crystal  system  functional  remark  Ti 2p3/2 chemical shift referenced to the substrate's own Ti 2p3/2 line [eV]
TiN(100) (clean surface)  surface Ti atom (bonded to 5 N, and to N of the adsorbate; 0.1 Å below the adsorbate-free surface's top heavy atom) beside intact adsorbed imidazole, surface coverage 0.86 nm⁻²  PBEsol ΔSCF on r2SCAN+rVV10 geometries  its lab check passed, but had no case like this; the hole is probably overscreened in this small cell  0.12
bare C54-TiSi2(001)  surface Ti atom (bonded to 8 Si, and to 5 C of the adsorbate; 0.5 Å above the adsorbate-free surface's top heavy atom) beside intact adsorbed CoCp2, coverage 0.64 per nm²  PBEsol ΔSCF on r2SCAN+rVV10 geometries  its lab check passed, but had no case like this; the thin slab distorts; the surface is metastable, as it has a lower form; partly dissociated, with a bond stretched by over 18%  1.01